First-principles data

1. trigonal Cu2 Hf3 Os1 (P-3m1, No. 164), (11-20) facet: r2SCAN surface energy per unit area 1.99 J/m^2
2. Zr6Ti12O (R-3m), (01-12) surface: r2SCAN surface energy per unit area 1.93 J/m^2
3. rhombohedral Cd1 Ga1 P1 S1 (R3m, No. 160), (01-15) facet: r²SCAN+rVV10 (remark: may be polar) surface energy per unit area 0.98 J/m^2
4. Ni4Ga3Ge (R3), (10-11) surface, no spin: r2SCAN surface energy per unit area 1.41 J/m^2